Calculated properties

La3RhPd2Ga3 [P-62m, #189]; r²SCAN; DOS within ~0.2 eV of EF: 0.541 states/eV per atom
Cu2SrGeS4 [I-42m, #121]; GGA-PBEsol; theoretical lowest direct bandgap: 0.745 eV
H2V2O5 [C2/m, #12]; r²SCAN; shortest O–neighbor distance in the first coordination shell: 1.013 Å; longest center-to-vertex distance in the O coordination polyhedron: 1.767 Å
YTlB2O6 [R-3, #148]; MACE-MPA-0+D3(BJ) (machine-learned potential); formation enthalpy: -2.53 eV atom⁻¹
Cs3RbIr2Cl2Br10 [Pmm2, #25], under 4 GPa pressure; DFT-LDA; DOS within ~0.4 eV of EF: 0.731 states/eV per atom
Sn6SSe3Te2 [P3m1, #156]; r²SCAN (remark: doubtful: the gap is so narrow that the bands may be inverted); average electron effective mass: 0.14 m₀
AmOBr, sheet; HSE; largest single-site spin moment (m_max): 5.360 μ_B
BaCaN4 [C2, #5], under +3% shear between [001] and [010]; HSE; DOS within ~0.2 eV of EF: 0.323 states/eV per atom
Sc4BP2 [I4/mmm, #139]; PET-OMAD-S (machine-learned potential); B0: 88 GPa
V6Cr2Mo3In [Immm], at 3 GPa; GGA-PBEsol; theoretical band gap: 0.00 eV
LiAlO2 [P6_3/mmc, #194], under 12 GPa pressure; MS-B86bl; hole effective mass (harmonic mean over directions): 1.225 m₀
In3GaAs2Sb2 [Fmm2, #42], -1.5% (001) biaxial strain; GGA-PBEsol; atomic volume: 29.2 Å^3/atom
Rb3IrH6 [Fm-3m], at 3 GPa; GGA-PBEsol; theoretical lowest direct bandgap: 3.466 eV
Ag5CoAl4 [P4/mmm, #123]; BEEF-vdW; DOS within ~0.2 eV of EF: 0.576 states/eV per atom; spin polarisation of the electronic states near the Fermi level: -41.07 %; largest single-site spin moment (m_max): 1.477 μ_B
W2Mo2Se3Te5 [Cm], at 4 GPa; r2SCAN+rVV10 (remark: doubtful); average electron effective mass: 0.46 m₀
MgSc2Fe [P4/mmm, #123], -1% (001) biaxial strain; AM05; DOS within ~0.2 eV of EF: 0.503 states/eV per atom; total energy per atom referenced to zero strain: 1.804 meV per atom; mean in-plane stress (negative in compression): -1.124 GPa